PBEsol ΔSCF on r²SCAN geometries run on cubic Y2O3 (Ia-3), F on O's site next to Ge on Y's site, charge 0, on the Y site with 6 O at 2.28 Å, atom: F with 3 Y at 2.25 to 2.42 Å and 2 O at 2.75 to 2.78 Å, part of the defect (remark: such values missed their lab check, which had only other elements) finished: F 1s core-level binding energy shift relative to substitutional F on the O site in charge state +1 = -0.96 eV
r²SCAN ΔSCF on r²SCAN+rVV10 geometries run on ZrO2(-111) (monoclinic, hydroxylated, bridging OH at 4.5 nm⁻²), F atom (bonded to Si; accepting an H bond from O) of intact adsorbed SiF4, coverage 0.75 per nm² (remark: not checked against measurements; a bond of the surface opens) finished: ΔBE(F 1s) vs. F bonded to Si in SiF4(g) = -4.51 eV, F 1s CLS in the initial-state approximation, relative to F bonded to Si in isolated SiF4 molecules = -2.55 eV, electronic relaxation part of the fluorine 1s XPS shift, referenced to F attached to Si in SiF4 vapour = -1.96 eV
r²SCAN ΔSCF on r²SCAN+rVV10 geometries run on H-covered Si(100)-p(2×1) with all dimers doubly occupied (one H per dimer Si), F atom (in C5H3F6O2; bonded to C; one of 6 alike) of reacted hexafluoroacetylacetone (enol) (turned into C5H3F6O2 (with H from the slab, on Si)), coverage 0.85 per nm² (remark: not checked against measurements; other products may be lower) finished: F 1s binding energy shift with respect to F bonded to C in Hhfac vapor, average of 6 like atoms = -1.70 eV, initial-state part of the F 1s shift (relative to F bonded to C in gaseous Hhfac, a mean over 6 such atoms) = -0.87 eV, final-state (screening) part of the F 1s shift (relative to F bonded to C in gaseous Hhfac, a mean over 6 such atoms) = -0.83 eV
PBEsol ΔSCF on r²SCAN geometries run on alpha-quartz germanium(IV) oxide, F_O-F_O associate, charge 0, atom: F with 1 Ge at 1.78 Å, part of the defect (remark: such values missed their lab check, which had only other elements) finished: F 1s core-level binding energy shift relative to substitutional F on the O site in charge state +1 = -3.14 eV
HSE06 ΔSCF on r²SCAN+rVV10 geometries run on bare α-Al2O3(0001), F atom (bonded to Al of the surface) of intact adsorbed SF4, coverage 0.73 per nm² (remark: not checked against measurements; partly dissociated, with a bond stretched by over 18%; at best metastable, as a reacted form is lower; less sure, as electrons probably drifted into a level that the hole pulls down) finished: F 1s XPS peak shift on the binding-energy scale (zero at F bonded to S in gas-phase SF4, with its heavy neighbor 1.66 Å away) = -1.95 eV
r²SCAN ΔSCF run on diamond-cubic germanium (Fd-3m, No. 227), Sn_Ge-F_i associate, at the measured lattice, charge +1, atom: F with 1 Ge at 1.88 Å and 1 Sn at 2.08 Å, part of the defect (remark: such values missed their lab check, which had only other elements; one k-point can split like atoms by about 0.3 eV) finished: F 1s XPS chemical shift vs. interstitial F (q = -1) = 3.63 eV, F 1s BE shift due to initial-state effects, relative to the F_i defect at q = -1 = 3.19 eV, final-state screening term in ΔEB(F 1s) relative to F_i(q = -1) = 0.44 eV
r²SCAN ΔSCF on r²SCAN+rVV10 geometries run on SnO2(110) (rutile, clean surface), F atom (in F5Mo; bonded to Mo; F-Mo 1.82 Å; one of 3 alike) of reacted MoF6 (split into F5Mo (on O and Sn) and F (on Sn)), coverage 0.78 per nm² (remark: not checked against measurements; other products may be lower; less sure, as electrons probably drifted into a level that the hole pulls down) finished: ΔBE(F 1s) vs. F bonded to Mo in MoF6(g) = -1.21 eV, electronic relaxation part of the fluorine 1s XPS shift, referenced to F attached to Mo in MoF6 vapour = -1.64 eV
HSE06 ΔSCF on r²SCAN+rVV10 geometries run on Cl-terminated Si0.5Ge0.5(100)-(2×1) (one Cl per dimer atom), F atom (bonded to Ge of the surface) of reacted NF3 (split into FN (on Ge and Si), F (on Si) and F (on Ge)), coverage 0.82 per nm² (remark: not checked against measurements; one random arrangement of the alloy; other products may be lower) finished: ΔBE(F 1s) vs. F bonded to N in NF3(g) = -4.91 eV